compound & case & theory & remark & ¹¹⁵In nuclear quadrupole coupling constant (C_Q) [MHz] \\
\hline
amorphous form of InGaZnO4 & In atom (bonded to 6 O; 3.79 Å from the defect) at an O vacancy holding one H (charge +1; as H on metal; the missing O was bonded to 3 In and 1 Ga; nearest metals Ga at 1.9 Å, In at 2.2 Å, In at 2.4 Å, In at 2.6 Å and Ga at 3.6 Å) & LAK on r2SCAN geometries & such values missed their lab check, which had only other elements; a learned potential made the glass & 164 \\